First-principles data

According to ωB97X-D3(BJ), the first-order saddle point on the gas-phase potential energy surface for WF6 + Si(NH2)(OSiH3)3 → W(NH2)F5 + SiF(OSiH3)3 (singlet path, step 1 of 2; second reactant: a molecular model of an amino group on oxide; surface modeled: silicon oxynitride) has an imaginary-mode wavenumber (magnitude) of 60 cm^-1 and a sum of Hirshfeld atomic charges Σq over the fragment from reactant 1 of -0.04 e. At the HSE06 level, interstitial-type In defect near the boundary of non-crystalline Al2O3 on non-crystalline InGaZn4O7 (4.5 Å into the amorphous Al2O3 from interface 2, bonded to 6 O at charge +3, bonded to 1 Al + 1 O at charge +1) (remark: one site in one model; one charge is only metastable; this method missed its lab check; includes rebonding) shows an E − E_V of amorphous InGaZn4O7 for the vertical +1 → +2 transition of 1.27 eV, a lattice relaxation energy following the vertical +1 → +2 transition of 1.31 eV and a ΔQ (+2/+1) of 3.8 amu^½ Å. At the r²SCAN level, sphalerite-type AlN with Be and Sn occupying 25% and 25% of the cation sublattice, respectively (zero pressure, one Al24Be12Sn12N48 SQS) (remark: not checked against measurements) shows a relative energy (wurtzite phase = 0) of 29.6 meV per formula unit. At the LDA on r2SCAN+rVV10 geometries level, a shorted capacitor of polar (Pca21) Hf0.5Zr0.5O2 (001) between Mo(110) electrodes (8 cation planes thick, ordered alloy, bcc Mo strained to fit the film, single domain, polarization counted from cubic fluorite, with Ge in place of all the outermost cations at its top interface, polarized away from the top interface) (remark: the same calculation in HSE06 missed its lab check; an interface reacted; the film became distorted at an interface) shows a φ_Bn at the interface where P points from the electrode into the film of 2.36 eV, an electron Schottky barrier height with polarization pointing toward the interface of 1.18 eV, a hole Schottky barrier height with polarization pointing away from the interface of 1.66 eV and a hole Schottky barrier height with polarization pointing toward the interface of 2.83 eV. According to RPBE//rev-vdW-DF2, SiH3CH3* dissociating into SiH2CH3* and H* on Ni/Si-terminated NiSi (111) precovered with 1.9 1-dimethylamino-2-propoxide per square nanometre (1.54 nm² cell, dmap: 1-dimethylamino-2-propoxide) (remark: the layer has a lower arrangement that the search missed; the saddle has no imaginary mode on a rigid slab; the barrier may be too low, as DFT didn't follow the whole path; any barrier to entering the layer is left out) has a transition-state energy relative to the gas-phase reactant of 0.50 eV. According to detailed balance with unit sticking on rev-vdW-DF2, ring fragment cyclo[C(CHCH3)CHCHCHCH] adsorbed on the Al-terminated NiAl(100) facet (remark: this method missed its lab check on binding energies) has a log10 k_des (s⁻¹) at 200 °C of -16.8, a log10 k_des (s⁻¹) at 300 °C of -10.6 and a log10 k_des (s⁻¹) at 400 °C of -6.3. According to PBEsol ΔSCF on HSE06 geometries, an O atom (bonded to 3 Al at 1.73 to 2.04 Å; 5.0 Å from the defect's centre; 4.3 Å into the amorphous Al2O3 from the interface) at an O vacancy (charge 0; 0.4 Å into the amorphous Al2O3 from the interface) in a stack of amorphous Al2O3 on amorphous In3GaZn2O8 (remark: atoms' shifts narrowly missed their lab check; one small model of the interface) has an O 1s binding energy shift with respect to the same atom without the defect of 0.11 eV, an initial-state component of the O 1s CLS vs. the same atom in the defect-free cell of 0.08 eV and a final-state contribution to the O 1s core-level shift relative to the same atom without the defect of 0.03 eV. According to r²SCAN, a N_O center in cubic Y2O3 (charge +2, C1 symmetry, local vibrational mode: the only one, mainly a stretch of O-N) (remark: its lab check passed, but had no case like this) has a Δω_harm (¹⁴N → ¹⁵N at the defect N) of -18.6 cm^-1 and a harmonic wavenumber shift Δν for ¹⁸O-for-¹⁶O substitution at one oxygen atom 1.39 Å from the defect's nitrogen of -25.5 cm^-1. According to r2SCAN+rVV10, a (0001) slab of GaN in the wurtzite structure between the LaO faces of shorted LaNiO3(001) electrodes (8 cation planes thick, cubic perovskite LaNiO3 strained to fit the film, single domain, at the interface that the polarization points toward) (remark: not checked against measurements; an electrode reconstructed; an interface reacted) has a distance between the film's outermost cation plane and the first electrode plane of 2.52 Å, an interface-plane rumpling on the electrode side of 1.32 Å, a total Bader charge in the interface-side half of the electrode slab of -2.07 e/nm², an average net Bader charge of the outermost N in the film of -1.60 e and a signed distance from the film's outermost cation plane to its outermost nitrogen atom (outward positive) of -0.53 Å. At the r²SCAN level, a freestanding (100) thin film (t = 2.9 nm) of cubic TaC (space group Fm-3m, #225) (13-layer slab) shows a relaxed interlayer spacing d_1,2 (layers numbered from the top) of 2.207 Å, a relaxed interlayer spacing d_2,3 (layers numbered from the top) of 2.219 Å and a relaxed interlayer spacing d_3,4 (layers numbered from the top) of 2.241 Å. According to HSE06, the C_O–Li_i center in monoclinic HfO2 (space group P21/c, #14) (charge 0, spin 1/2, on the O site with 4 Hf at a mean 2.20 Å, about C1 symmetry, nucleus: O with 3 Hf at 2.04 to 2.15 Å, 2.9 Å from the atom with the most spin) has a ¹⁷O HFC principal value A_ii (lowest in magnitude) of -4.85 MHz, a ¹⁷O A-tensor eigenvalue of intermediate magnitude of -4.97 MHz, a largest-magnitude principal value of the ¹⁷O hyperfine tensor of -18.9 MHz and a core spin-polarisation contribution to A_iso(¹⁷O) of 3.65 MHz. According to r2SCAN with half a core hole, an O atom (neighbours Ga at 1.82 Å (which has 4 O), Ga at 1.84 Å (4 O), Zn at 1.97 Å (4 O)) in amorphous 1:3:6 indium-gallium-zinc oxide (non-defective cell, melt-quench realization 6, spectrum broadened by 1 eV, photon energies calibrated using the experimental ZnO peak) (remark: not checked against measurements; a learned potential made the glass) has an O K-edge σ_abs at peak 1 of 2 of 1.54 Mb and an O K-edge XANES peak height (absolute cross section, 2nd of 2 peaks) of 0.44 Mb. At the CCSD(T)//ωB97X-D3(BJ) level, the gas-phase formation of SiH(CH3)3 and GeH3CH3 from Si(CH3)4 and GeH4 via ligand exchange (remark: not checked against measurements) shows a ΔH_rxn at 298 K of 16.2 kJ/mol. According to r²SCAN, a primary B recoil in cubic BN (space group F-43m, #216) (117 eV transferred to an atom coordinated to 4 N, single event, 184 atoms per cell, 0 K, initial momentum along [0.27 -0.77 1], 48° off the direction to a bonded atom, B lying 2.5 Å downrange at a lateral offset of 0.6 Å) (remark: not checked against measurements) has a stored energy of the relaxed damage of 15.50 eV. At the r²SCAN level, a Mg_Si center in 3C-SiC (space group F-43m, #216) (spin-polarized, total moment 1 μB at charge state -1 and 0 μB at charge state -2) (remark: from an extrapolated curve; such values missed their lab check) shows a lattice relaxation energy in charge state -1, starting from the relaxed structure of charge state -2 of 0.32 eV and a Huang–Rhys S of the final charge state -1 after a vertical transition at the geometry of charge state -2 of 4.7. At the r²SCAN level, the Al_Zn–H_i center in cubic ZnTe (charge 0, C3v symmetry, local vibrational mode: the 2nd highest of 3, a bend or wag of H across its bond to Al, 2-fold degenerate) shows a Δω_harm (H→D at the defect) of -207.2 cm^-1 and a ratio of harmonic wavenumbers before and after replacing the H atom in the defect with deuterium of 1.406. At the PBEsol ΔSCF on r2SCAN+rVV10 geometries level, an O atom (bonded to C, and to 3 Mo of the surface) of intact adsorbed 2,2,6,6-tetramethyl-3,5-heptanedione (enol) on bare Mo(110) (coverage 0.65 per nm²) (remark: its lab check passed, but had no case like this) shows an O 1s binding energy (referenced to the Fermi level, calibrated to one measured line) of 531.76 eV. At the LAK on r2SCAN geometries level, the nearest metal to an H on metal at an O vacancy holding two H (charge +2) in indium zinc oxide (amorphous, 2 In per 1 Zn) (remark: such values missed their lab check, which had only other elements; a learned potential made the glass; some sites include a lasting rearrangement of the glass) shows a ¹¹⁵In C_Q magnitude (mean of 6 In sites) of 234 MHz, a lowest absolute value of C_Q(¹¹⁵In) across 6 sites occupied by indium of 180 MHz, a ¹¹⁵In quadrupole coupling e²qQ/h (C_Q), largest magnitude among 6 sites occupied by In of 356 MHz and a 1σ scatter of absolute ¹¹⁵In C_Q values over 6 sites occupied by In of 63 MHz. According to r2SCAN ΔSCF on r2SCAN+rVV10 geometries, an Al atom (bonded to 3 C, and to 3 W of the surface) of intact adsorbed AlEt3 on clean (110) surface of tungsten (surface coverage 0.88 nm⁻²) (remark: its lab check passed, but had no case like this; its calibration, in a metal, may not carry over; at best metastable, as a reacted form is lower) has an Al 2p3/2 binding energy (referenced to the Fermi level, calibrated to one measured line) of 72.37 eV. At the r2SCAN+rVV10 level, the In cluster of 2 atoms on β-Si3N4(10-10) carrying 4.5 NH2/nm² and 4.5 NH/nm² (most stable isomer lying flat on the surface) shows a shortest In-In internuclear distance in the cluster of 2.95 Å, a d_min to surface N of 2.57 Å, a Q_Bader of the cluster of 0.04 e, a net Hirshfeld spin moment of the cluster of 1.6 Bohr magnetons and a binding energy of the cluster to the surface, relative to the free cluster in the same frozen geometry (positive if bound) of 1.17 eV. At the HSE06 level, a C_i center in diamond-cubic Ge (space group Fd-3m, #227) (at the measured lattice, charge +1, spin 1/2, about C2v symmetry, nucleus: Ge with 1 C at 1.86 Å and 2 Ge at 2.39 Å, 1.86 Å from the atom with the most spin) (remark: the isotropic part lacks core polarization) shows a germanium-73 hyperfine tensor eigenvalue closest to zero of 14.9 MHz, a principal HFCC A(⁷³Ge), intermediate in magnitude of 15.0 MHz and a principal component of A(⁷³Ge) with the largest absolute value of 16.1 MHz. According to HSE06 on r2SCAN geometries, an O atom (bonded to 1 In, 1 Ga and 1 Zn; 3.53 Å from the defect) at an O vacancy (charge +2; the missing O was bonded to 4 In; nearest metals In at 2.3 Å, In at 2.4 Å, In at 2.4 Å, Zn at 2.8 Å and In at 3.3 Å) in amorphous In-Ga-Zn oxide (In:Ga:Zn = 1:1:2) (remark: such values missed their lab check; a learned potential made the glass; includes a lasting rearrangement of the glass) has an oxygen-17 quadrupolar coupling C_Q of 4.62 MHz. According to B3LYP-D4/C-PCM, transition state no. 3 for the aqueous hydrolysis of the Si-O bond in the SiO2 cluster model Si(OH)F2-OSiH3 by H2O (2 further explicit waters, in pure water, associative path; at this point: Si-O breaks) has a length of the Si–O bond to the leaving group of 2.240 Å and an abs(ν_imag) of 132 cm^-1. At the r2SCAN-D4//ωB97X-D3(BJ) level, the gas-phase addition MoO2(acac)2 + Si2H6 → Mo(SiH3O)2(acac)2 (acac: acetylacetonate) (remark: not checked against measurements) shows a ΔH_rxn at 298 K of -192.8 kJ/mol.